First-principles data

With r2SCAN meta-GGA, we obtain for La3Y5O12 [P1] a 2p orbital population per O atom (occupied states) of 4.9 and an O 2p-band center vs. VBM (occupied states) of -1.34 eV.